DFT results

Q: What does r2SCAN+rVV10 give for the reaction Hf-O + H2O → Hf-OH + H-O of one molecule with one Hf-O bond in Hf2Si2O5N2 (amorphous) (at one 2.11 Å bond picked as typical, with the attacked Hf bonded to 4 O and 2 N, and the leaving O to 1 Si and 2 Hf at angles of 97° and 100° to the bond, in the product) (remark: a learned potential made the glass; other bonds change too; the attacked bond doesn't fully break)?
A: The distance between the attacked Hf and the leaving O is 2.36 Å, the Hf–O_mol distance at the attacked Hf is 2.20 Å, the distance between the attacking molecule's oxygen and the transferring hydrogen is 3.50 Å and the r(leaving O···transferred H) is 1.00 Å.

Q: What does r2SCAN+rVV10 give for the reaction Hf-O + H2 → Hf-H + H-O of one molecule with one Hf-O bond in HfO2 (amorphous) (at one 2.17 Å bond picked as typical, with the attacked Hf bonded to 7 O, and the leaving O to 4 Hf at angles of 101°, 106° and 130° to the bond, in the product) (remark: a learned potential made the glass; other bonds change too; the attacked bond doesn't fully break)?
A: The distance between the attacked Hf and the leaving O is 2.13 Å, the Hf–H attack distance (target atom to the attacking atom of the molecule) is 1.92 Å, the distance between the molecule's attacking and transferred hydrogen atoms is 2.27 Å and the r(leaving O···transferred H) is 0.98 Å.

Task: estimate the r2SCAN+rVV10 result for the reaction Hf-O + HCl → Hf-Cl + H-O of one molecule with one Hf-O bond in HfSiO4 (amorphous) (at one 2 Å bond picked for a low transition state, with the attacked Hf bonded to 6 O, and the leaving O to 1 Si and 1 Hf at an angle of 164° to the bond, in the product) (remark: a learned potential made the glass; other bonds change too; the molecule falls apart with no barrier; the attacked bond doesn't fully break).
Answer: distance between the attacked Hf and the leaving O 2.39 Å, Hf–Cl_mol distance at the attacked Hf 2.72 Å, distance between the attacking molecule's chlorine and the transferring hydrogen 3.06 Å and r(leaving O···transferred H) 0.98 Å

Task: estimate the r2SCAN+rVV10 result for the reaction Hf-O + H2O → Hf-OH + H-O of one molecule with one Hf-O bond in HfAl2O5 (amorphous) (at one 2 Å bond picked as typical, with the attacked Hf bonded to 7 O, and the leaving O to 1 Al and 2 Hf at angles of 103° and 121° to the bond, with the molecule beside it, before it reacts) (remark: a learned potential made the glass).
Answer: distance between the attacked Hf and the leaving O 2.02 Å, Hf–O_mol distance at the attacked Hf 2.20 Å, distance between the attacking molecule's oxygen and the transferring hydrogen 1.00 Å and r(leaving O···transferred H) 3.43 Å